DFT results

Calculations on the aqueous oxidation of the Si-Ge bond of SiH2(OH)-Ge(SiH3)3 (a cluster model of SiGe) by peracetic acid (3 further explicit waters, etchant at 1 mol/L, multistep oxidation) with r²SCAN-D4/SMD//B3LYP-D4 (remark: this method missed its lab check; the change with temperature is unreliable; ωB97M-V's barriers for Ge and SiGe are far above those from measured etch rates) yield a log10 of the Eyring rate constant per bond (s⁻¹) at 80 °C and 1 M etchant of 2.7. Calculations on an O atom (bonded to 1 In, 1 Ga and 1 Zn; 3.14 Å from the defect) at an O vacancy (charge 0; the missing O was bonded to 3 In; nearest metals In at 1.9 Å, In at 2.0 Å, In at 2.1 Å, Zn at 2.9 Å and Ga at 3.4 Å) in amorphous InGaZnO4 (cooled at 3 K/ps) with HSE06 on r²SCAN geometries (remark: such values missed their lab check; a learned potential made the glass) yield a ¹⁷O quadrupole coupling constant (C_Q) of 4.16 MHz.